Calculated properties

| formula | space group | case | method | remark | result |
|---|---|---|---|---|---|
| As₃Ga₅P₂ | Imm2 | (1 0 0) facet, 3.9 Å film | PBEsol+D3(BJ) | doubtful: it includes the strain energy of another functional's geometry | surface energy 0.87 J/m² |
| gallium antimonide | - | (110) film, about 9 Å thick, with P for the outermost Sb | DFT-PBE | - | E_vac − E_VBM 4.86 eV |
| iridium dioxide | P4₂/mnm | (1 0 0) facet, 4.5 Å film | SevenNet-0 (machine-learned potential) | - | surface energy 1.04 J/m² |
| delta2-molybdenum mononitride | - | (10-10) facet, 5.0 Å film | DFT (LDA) | - | N(E) within ~0.4 eV of EF 0.565 states/eV per atom |
| beryllium | P6₃/mmc | - | PBE+rVV10L | - | N(E) within ~0.4 eV of EF 0.057 states/eV per atom |
| Al₃Co₂Rh | P-3m1 | - | DFT-r2SCAN | doubtful | N(E) within ~0.4 eV of EF 0.344 states/eV per atom |
| CrMnTe₂ | R3m | (11-20) facet, 4.4 Å film | DFT-PBEsol | doubtful: it includes the strain energy of another functional's geometry | surface energy 0.34 J/m² |
| BiI₆Sb | - | sheet | DFT-PBE | - | E_vac − E_VBM 6.35 eV |
| PZT 50/50 | P4mm | - | DFT-PBEsol | - | V/N 13.5 A^3/atom |
| Si | R-3m | Ga substituting for Si, under -2.4% of biaxial strain in the (111) plane, 1 in 32 | DFT-PBE | - | calculated energy gap between occupied and unoccupied states 0.000 eV |
| GeSi₃ | P3m1 | under -1.5% of biaxial strain in the (0001) plane | DFT-PBE | doubtful | calculated largest Eg near the Fermi energy 0.427 eV; calculated energy gap between occupied and unoccupied states 0.427 eV |
| LaNaOSe | R3m | I_{Se} defect, 1 in 13 | DFT-r2SCAN | doubtful: it includes the strain energy of another functional's geometry | substitution energy 1.76 eV |